Computed values

Compound  System  Method  Remark  Result
otherwise H-terminated Si(110)  reaction Si2H6(g) → SiH3* + SiH3* (dissociative adsorption) at two bonded surface atoms (bare Si and bare Si), periodic surface cell, 1.25 nm²  RPBE//r2SCAN+rVV10  not checked against measurements  ΔE_ads before reaction (negative if bound) 0.19 eV; energy of reaction, from isolated reactants to product -1.51 eV
OH-covered a-SiO2 with 4.1 OH nm⁻²  reaction O-H* + Si(OMe)4 → O-Si(OMe)3* + MeOH (first ligand exchange), periodic surface cell, 1.45 nm²  ωB97M-V//r2SCAN+rVV10 with a CCSD(T) cluster correction  not checked against measurements; one patch of a glass that a learned potential made  ΔE_ads before reaction (negative if bound) -1.29 eV; E(separated products) − E(separated reactants) -0.56 eV; ΔE_rxn from the separated reactants to the adsorbed products, prior to desorption -0.91 eV; product desorption energy 0.34 eV